First-principles data

Calculations on TiSnGe4Si2O16 in Pmm2 with SCAN (remark: doubtful: it includes the strain energy of another functional's geometry) yield a mixing energy relative to SnGe2SiO8 and TiGe2SiO8 in the Pmmn structure of 2.811 meV/atom.